DFT results

FeRh2Al4 (space group I4/mmm) was studied in MACE-MPA-0 (machine-learned potential), where its volume per atom equals 14.4 Å³/atom.
EuAu (space group Cmcm) was studied in optPBE-vdW (remark: doubtful: it includes the strain energy of another functional's geometry), where its E_f equals -0.87 eV atom⁻¹.
InGa₃Tl₄Se₈ (space group No. 156) (in the unit cell of InGa₃Al₄Se₈) was studied in HSE06+D3, where its computed band gap Eg equals 0.95 eV.
Within HSE06, Li2PbI4 (space group Imma) is found to have a computed band gap Eg of 1.79 eV.
InB₃P₃As (space group No. 8) (at p = 6 GPa) was studied in LDA, where its density of electronic states g(E) within roughly 0.2 eV on either side of the Fermi level equals 0.063 states/eV per atom.
KInI₃ (space group No. 146) was studied in GW (G0W0@r2SCAN), where its computed minimum vertical band gap equals 2.511 eV.
Within EAM (force field), Ag₉Cu (space group No. 12) (at p = 4 GPa) is found to have a volume per atom of 16.0 Å³/atom.
Within LDA, CrAsSiO (space group No. 51) (remark: doubtful: it includes the strain energy of another functional's geometry) is found to have an E_f of -0.64 eV atom⁻¹.
FeV₃P₄ (space group No. 6) was studied in PBEsol, where its density of electronic states g(E) within roughly 0.2 eV on either side of the Fermi level equals 0.690 states/eV per atom, its spin polarization near EF equals -3.88 % and its max. atomic spin moment ms equals 0.681 μB.
Within HSE06, BaCaY₄O₈ (space group No. 216) is found to have a Poisson's ratio (Voigt–Reuss–Hill average) of 0.337, a longitudinal sound velocity vl (polycrystalline) of 6.035 km/s, a transverse sound velocity vt of the polycrystalline aggregate of 2.994 km/s and a ΘD (elastic) of 391.9 K.
Within PBEsol+SOC, CaFeAs₂O₆ (space group No. 146) is found to have a max. atomic spin moment ms of 3.855 μB and a maximum absolute local orbital moment of 0.017 μB.
Within HSE06, MnNiTe₂O₈ (space group No. 164) (remark: doubtful: the run may have ended in a false, metastable or unconverged electronic or spin state) is found to have a max. atomic spin moment ms of 2.810 μB.
WCo2 (space group C2/m) was studied in r2SCAN+SOC, where its computed band gap Eg equals 0.00 eV.
Within PBEsol, GdMgAsO (space group No. 129) is found to have a net spin moment of 1.75 μB per atom.
Within rev-vdW-DF2, C₂HgN₂Se₂ (space group No. 12) is found to have an electron effective mass m* of 0.67 m_e.
Within MS0, Zr₃S₄Te₂ (space group No. 156) (at p = 6 GPa) is found to have a density of electronic states g(E) within roughly 0.2 eV on either side of the Fermi level of 0.249 states/eV per atom.
Within r2SCAN, Au2ZnSnS4 (space group I-42m) (remark: doubtful: two programs disagree under PBEsol) is found to have a unit-cell parameter c of 11.78 Å.
PtCu2Te6 (space group P-31m) was studied in SevenNet-0 (machine-learned potential) (remark: without LO-TO splitting), where its ω_max(Γ) equals 143 cm^-1.
Within LDA, RhCo₅ (space group No. 189) (remark: doubtful: it includes the strain energy of another functional's geometry) is found to have an E_f of 0.06 eV atom⁻¹.
Within AM05, YAg (space group No. 63) is found to have a density of electronic states g(E) within roughly 0.2 eV on either side of the Fermi level of 0.945 states/eV per atom and an avg. Fermi velocity vF of 3.133 10⁵ m/s.
Within PET-OMat-S (machine-learned potential), ZnHg₃S₂Se₂ (space group No. 42) is found to have a bulk modulus K of 48 GPa.
Within r2SCAN, FeCu₃ (space group No. 139) (in the unit cell of FeIr₃) is found to have a longitudinal sound velocity vl (polycrystalline) of 3.707 km/s, a transverse sound velocity vt of the polycrystalline aggregate of 1.970 km/s and a ΘD (elastic) of 273.3 K.
NaLiCuF₆ (space group No. 163) was studied in HSE06, where its max. atomic spin moment ms equals 0.556 μB.
Ge₃Si₄C₃ (space group No. 160) (+4.5% [11-20] uniaxial strain) was studied in r2SCAN, where its volume per atom equals 15.4 Å³/atom.